Computed values

Q: What does r2SCAN give for Rb2MgHgF6 (P4/mmm)?
A: The E_form is -2.84 eV/atom.